Calculated properties

Calculations on NaPbSbTe<sub>3</sub> in Pmn2<sub>1</sub> with r2SCAN+rVV10 yield a magnetic moment of 0.00 μB/atom. With r2SCANh, we obtain for Rb<sub>2</sub>NbSCl<sub>5</sub> in I4mm a theoretical band gap of 2.87 eV. With r2SCAN, we obtain for RbGeH3 in Pnma a magnetic moment of 0.00 μB/atom. Calculations on FeReN<sub>2</sub> in P6<sub>3</sub>/mmc with r2SCAN yield a density of 11.33 g/cm³, a cohesive energy of 5.30 eV/atom and a states at Fermi level of 0.433 per eV per atom. With r2SCAN, we obtain for Mo<sub>3</sub>CrCo<sub>2</sub>B<sub>4</sub> in C2 a magnetic moment of 0.07 μB/atom. With PBE, we obtain for Na<sub>4</sub>SnO<sub>3</sub> in Cc a volume of 17.3 Å³/atom. Calculations on ZrRuGe in P4/nmm with r2SCAN yield a formation energy of -0.72 eV/atom. Calculations on Cu<sub>3</sub>MnTe<sub>4</sub> in P-43m with r2SCAN (remark: the magnetic order is undecided) yield a magnetic moment of 0.34 μB/atom. With r2SCAN+U, we obtain for Cu<sub>3</sub>CoO<sub>4</sub> in Pmma a formation energy of -0.89 eV/atom. Calculations on Pb4S3Br2 in Cmcm with r2SCAN+rVV10 yield a density of 6.92 g/cm³, an energy above competing phases of 36 meV/atom and a cohesive energy of 3.50 eV/atom. With r2SCAN+rVV10, we obtain for MnSbO4 in P-1 a largest atomic moment of 3.23 μB, a magnetisation of 0.00 T and a lead of parallel spins over the best other order of -27 meV per magnetic atom. With r2SCAN+rVV10, we obtain for YC<sub>7</sub>I<sub>2</sub> in C2/m a formation energy of -0.44 eV/atom. Calculations on Na<sub>2</sub>CrCl<sub>4</sub> in C2/c with r2SCAN+U yield a theoretical band gap of 3.06 eV. With r2SCAN+U, we obtain for CuFeCl<sub>6</sub> in P2/m a theoretical least direct gap of 0.93 eV. Calculations on hexagonal lithium peroxide with PBE yield a magnetic moment of 0.00 μB/atom. With PBE, we obtain for orthorhombic samarium aluminate a shear modulus of 110 GPa and a Young's modulus of 273 GPa. When SmAlO3 (Pnma) is measured, the shear modulus is 123 GPa (perovskite, isotropic aggregate value). With r2SCAN+U, we obtain for Rb<sub>2</sub>NiPdF<sub>6</sub> in R3m a largest atomic moment of 1.73 μB and a magnetisation of 0.15 T. With r2SCAN, we obtain for USeS in P-62m a formation energy of -1.70 eV/atom. Calculations on Fe5SiB2 in I4/mcm with PBE yield a volume of 9.8 Å³/atom. With PBE, we obtain for CuGaF6 in R32 a formation energy of -1.93 eV/atom. With PBE, we obtain for NiMn2WO6 in R3 a magnetic moment of 0.00 μB/atom. Calculations on AgSiBTe<sub>4</sub> in I-4 with r2SCAN yield a theoretical band gap of 1.49 eV. Calculations on TlBiPo<sub>2</sub> in R-3m with r2SCAN+rVV10 yield a bulk modulus of 34 GPa. Calculations on MnB<sub>2</sub>O<sub>4</sub> in I-4 (double counting: following, kelvin: 600) with PBEsol+DMFT at 600 K, paramagnetic yield a gap of the paramagnet by DMFT of 6.7 eV, a paramagnet's largest lasting local moment along one axis by DMFT of 4.9 μB and a largest instantaneous local moment along one axis by DMFT of 4.88 μB.